Computed values

## isolated N⁰–Ba⁰ atom pair, spin-polarized (unrestricted), lowest state found
scalar-relativistic r2SCAN results
number of spin-up minus spin-down electrons with the atoms 0.2 Å apart: 3
number of spin-up minus spin-down electrons with the atoms 0.25 Å apart: 3
number of spin-up minus spin-down electrons with the atoms 0.3 Å apart: 1
number of spin-up minus spin-down electrons with the atoms 0.35 Å apart: 1
number of spin-up minus spin-down electrons with the atoms 0.4 Å apart: 1
number of spin-up minus spin-down electrons with the atoms 0.45 Å apart: 1

## anatase TiO2 with 6 Sn for Ti in 8 formula units, one quasi-random cell, stress-free, space group C2/m, the ideal anatase cell's axes a ≤ b, single domain at 0 K and fixed strain
LDA results
remark: the same calculation in r2SCAN+rVV10 missed its lab check
Tr(ε_static)/3: 12.9
static εr (E ∥ a): 13.7
εb(0): 14.2
static permittivity parallel to the c axis: 10.9

## freestanding HfO2 membrane with (010) faces and 6 cation layers, derived from the monoclinic P21/c polymorph, 2 NH3 adsorbed on each surface per 26 Å² cell
r2SCAN+rVV10 results
remark: not checked against measurements
interlayer relaxation between cation layers 1 and 2 relative to the bulk (numbered from the surface, averaged over both faces): 0.0 %
interlayer relaxation between cation layers 2 and 3 relative to the bulk (numbered from the surface, averaged over both faces): 0.2 %
interlayer relaxation between cation layers 3 and 4 relative to the bulk (numbered from the surface, averaged over both faces): -0.1 %

## reaction CH3* → CH2* + H* on Al/Ni-terminated NiAl(110) precovered with 5.3 CH3 per nm², in-plane cell area 0.94 nm²
rev-vdW-DF2 results
C-H bond length in the transition state (breaking bond): 1.82 angstrom
imaginary frequency of the transition state (magnitude, rigid slab): 747 cm⁻¹
net charge on the adsorbate at the saddle point (Bader partitioning): -0.83 e
ZPE difference between transition state and initial state: -0.14 eV

## glassy InGaZnO4, O vacancy holding two H (charge +1; as H2; the missing O was bonded to 2 In and 1 Ga; nearest metals In at 2.1 Å, Ga at 2.3 Å, In at 3.0 Å, Ga at 3.7 Å and Ga at 3.8 Å)
r2SCAN results
remark: not checked against measurements; a learned potential made the glass; it may ionize in a larger cell; this form is never the stable one in HSE06
overall ESR hyperfine broadening from In, Ga and H nuclei (standard deviation σ): 604.1 mT
rms width of the whole ESR spectrum from In, Ga and H hyperfine coupling with the dominant nucleus omitted: 30.6 mT
spin participation ratio (as a fraction of a cell of about 170 atoms): 0.035

## (2×1)-reconstructed Si(100) surface with one Cl per dimer atom, of which 3.4 per nm² are then replaced with F, recoil ejection of SiF from the surface, single trajectory, recoil energy 8.091 eV, whole SiF group kicked along the outward surface normal, 3 Si–Si bonds to the surface, group's Si atom 1.93 Å below the topmost atom, 1.18 nm² cell, 0 K
r2SCAN molecular dynamics results
E_kin,⊥(SiF) at t = 9.19 fs: 7.09 eV
E_kin,⊥(SiF) at t = 19.33 fs: 4.93 eV
E_kin,⊥(SiF) at t = 31.72 fs: 2.92 eV
E_kin,⊥(SiF) at t = 47.55 fs: 2.16 eV
E_kin,⊥(SiF) at t = 66.97 fs: 1.64 eV
E_kin,⊥(SiF) at t = 85.9 fs: 1.18 eV

## amorphous 4:1:1 indium-gallium-zinc oxide, O atom (of those within 4 Å) whose 1s level changes most at an O vacancy (charge 0)
LAK with a full core hole on r2SCAN geometries results
remark: such values missed their lab check; a learned potential made the glass; some sites may ionize in a larger cell; some sites aren't minima in HSE06; some sites include a lasting rearrangement of the glass
12-site average of the O K-shell photoabsorption threshold Eth (0.25 Mb crossing, 1 eV smearing, calibrated to the experimental ZnO peak position): 531.48 eV
lower end of the range of oxygen K-edge onsets across 12 sites (defined at 0.25 Mb, 1 eV spectral broadening, energy axis calibrated with the measured ZnO peak): 530.55 eV
O K-edge XANES onset energy (maximum across 12 sites, 0.25 Mb cross-section criterion, 1 eV broadening, energy scale aligned with the measured ZnO peak): 532.25 eV
1σ scatter of the O K-edge XAS onset over 12 sites: 0.52 eV
site-averaged O K-edge XANES centroid (12 sites, range 528–548 eV, broadening 1 eV, aligned to the experimental ZnO peak): 538.36 eV
O K-edge absorption centroid (528–548 eV, 1 eV broadening, calibrated to the measured ZnO peak, minimum over 12 sites): 538.07 eV

## metathesis reaction HfCl4 + SiH2I2 → HfCl3I + SiH2ClI in the gas phase
ωB97M-V//ωB97X-D3(BJ) results
remark: not checked against measurements
H(TS) − H(separated reactants) at 298 K on the singlet (S = 0) surface: 79.7 kJ/mol

## gas-phase negative ion formation via e⁻ + InCl2(OH) → InCl(OH)⁻ + Cl
r2SCAN-D4//ωB97X-D3(BJ) results
remark: not checked against measurements
minimum energy thermochemically required for the reaction at 0 K: 0.82 eV

## BCl3 adsorbed on bare Ir(111), coverage 0.98 per nm², intact
rev-vdW-DF2 results
remark: at best metastable, as a reacted form is lower in r2SCAN+rVV10
shortest bond from adsorbate B to surface Ir: 2.13 angstrom

## gaseous FeCp(NH2), name: amido(cyclopentadienyl)iron
binary-encounter-Bethe (BEB) theory on Hartree-Fock orbitals with an ωB97M-V threshold results
remark: not checked against measurements; its ionization threshold is unsure; Hartree-Fock's electronic state may differ from DFT's
Maxwellian EII rate coefficient at kT_e = 2 eV: 7.5e-16 m³/s
Maxwellian EII rate coefficient at kT_e = 3 eV: 4.7e-15 m³/s
Maxwellian EII rate coefficient at kT_e = 5 eV: 2.5e-14 m³/s
Maxwellian EII rate coefficient at kT_e = 10 eV: 1.2e-13 m³/s

## second intermediate in the aqueous cleavage of the Si-O bond of Si(OSiH3)3-OH (a cluster model of SiO2) by HF with H3PO4, 3 further explicit waters, etchant at 1 mol/L, its parts already together, associative path; at this point: adduct
ωB97M-V/SMD//B3LYP-D4 results
Wiberg bond index of the Si–O bond to the leaving group: 0.72
IAO-derived charge of the silicon center: 1.92 e
IAO charge q(O) of the leaving atom: -0.86 e
Si-F WBO (newly formed bond): 0.52